r²SCAN run on CaReO4 (Cmcm) finished: density = 6.17 g/cm^3, E_hull (compound itself excluded from the hull) = 0 meV per atom, cohesive energy Ec = 5.85 eV/atom, density of states at the Fermi energy = 0.23 per eV per atom